First-principles data

titanium disilicide (TiSi₂) (Cmcm, orthorhombic), dissolved Co, chemical-potential range limited by precipitation of the pure elements or by vacancies forming spontaneously, without other compounds as competing phases | optB86b-vdW on r2SCAN geometries (remark: the same calculation in r2SCAN missed its lab check) | Q (V_Si mechanism, equilibrium, Ti-rich, from the most stable site): 1.37 eV | activation energy for Si-vacancy-mediated diffusion at equilibrium under Si-rich conditions, referenced to the most stable site: 2.38 eV
nickel disilicide (NiSi₂) (Fm-3m, cubic), dissolved Pt, chemical-potential range limited by precipitation of the pure elements or by vacancies forming spontaneously, without other compounds as competing phases | RPBE on r2SCAN geometries (remark: the same calculation in r2SCAN missed its lab check; may not be converged with the cell's size; this route is in doubt) | Q (V_Si mechanism, equilibrium, Ni-rich, from the most stable site): 1.86 eV | activation energy for Si-vacancy-mediated diffusion at equilibrium under Si-rich conditions, referenced to the most stable site: 2.44 eV
zirconium disilicide (ZrSi₂) (Cmcm, orthorhombic), dissolved La, chemical-potential range limited by precipitation of the pure elements or by vacancies forming spontaneously, without other compounds as competing phases | DFT (r2SCAN) (remark: this method missed its lab check) | Q (V_Si mechanism, equilibrium, Zr-rich, from the most stable site): 0.81 eV | activation energy for Si-vacancy-mediated diffusion at equilibrium under Si-rich conditions, referenced to the most stable site: 3.98 eV